Computed values

## Mg₂CdZnTe₄ (space group P3m1)
SCAN+rVV10 results
volume: 32.3 Å³ per atom

## Mg₂YSi₂ (space group P4/mmm), +0.8% (001) biaxial strain
HSE06 results
volume: 20.4 Å³ per atom

## SrN₂ (space group I4/mmm)
r²SCAN+D3(BJ) results
volume: 14.9 Å³ per atom

## YZn₃Ni₂ (space group Cmmm)
PET-OMat-S (machine-learned potential) results
volume: 15.5 Å³ per atom